D0a NbNi3(1 0 0) surface, thickness t = 6.4 Å / LDA / workfunction 4.8 eV
WMo2, (010) film, about 9 Å thick ({110} on the underlying cubic axes), with Ta for the outermost Mo / vdW-DF / workfunction 4.4 eV
intermetallic NiPt, (110) film, approximately 8 Å thick, {100} in cubic notation, with tin replacing the outermost platinum / PBEsol / workfunction 4.3 eV
hafnium nickel silicide (HfNi2Si2) (space group I4/mmm, no. 139), (1 0 0) facet, thickness t = 3.7 Å / PBEsol / workfunction 4.5 eV
δ-AuSn (space group P63/mmc), (10-10) surface, 7.6 Å film / PBE / workfunction 4.2 eV
nickel monosilicide, (001) film, approximately 8 Å thick, with Al on the outermost Si sites / PBEsol / workfunction 4.2 eV
fluorite-type CoSi2 (space group Fm-3m), (110) surface, 7.5 Å film / rev-vdW-DF2 / workfunction 5.2 eV; vs observed: CoSi2 (Fm-3m): work function = 4.4 eV
TiGeSb(1 0 0) surface (space group P4/nmm, no. 129), thickness t = 3.7 Å / PBEsol / workfunction 4.3 eV
ReSTe(0 0 1) surface (space group F-43m, no. 216), thickness t = 15.0 Å / LDA / workfunction 5.0 eV
tungsten molybdenum nitride (WMoN) (space group R3m, no. 160), (11-20) facet, thickness t = 7.2 Å / LDA / workfunction 4.6 eV
intermetallic TaVRu2(1 1 0) surface (space group P4/mmm, no. 123), thickness t = 4.1 Å / PBE / workfunction 4.2 eV
4H-elemental silver(0001) surface, thickness t = 16.5 Å / PW91 / workfunction 4.4 eV; vs observed: Ag (fcc, Fm-3m): work function = 4.26 eV